compound & system & method & remark & log10 of the uptake rate ratio of Ru(0001) to SiOCH at 150 °C & log10 of the uptake rate ratio of Ru(0001) to SiOCH at 250 °C & log10 of the uptake rate ratio of Ru(0001) to SiOCH at 350 °C \\
\hline
pristine Ru(0001) against a methylated amorphous SiO2 model of SiOCH bearing 2.8 Si-CH3 and 1.4 OH groups per nm² & initial uptake of dicarbonyl(cyclopentadienyl)(ethyl)ruthenium after the inhibitor (dimethylamino)trimethylsilane (100 Pa; a layer with a one-molecule gap in each cell wherever it stays, which leaves SiOCH with none), precursor at 10 Pa & transition-state theory on rev-vdW-DF2//r2SCAN+rVV10 (no better than guessing on published processes) & this method missed its lab check on sticking probabilities; first steps on ideal surfaces, not a film's selectivity; one patch of a glass that a learned potential made; the slab may have a lower form; this approach missed its lab check on selectivity; uptake on Ru(0001) may be too high & 14.3 & 11.8 & 10.4 \\